Compound  Case  Functional  Remark  Molecular adsorption energy (negative if bound) [eV]
chlorine-functionalized SiO2(101) in the α-cristobalite phase with 4.9 Cl per nm²  butanethiol adsorbed, cell footprint 1.63 nm²  optB88-vdW//r2SCAN+rVV10  not checked against measurements  -0.56